Calculated properties

| Crystal | Space group | Theory | Calculated energy band gap [eV] |
|---|---|---|---|
| CdSnGe2O4 | Cm | DFT (LDA) | 1.0 |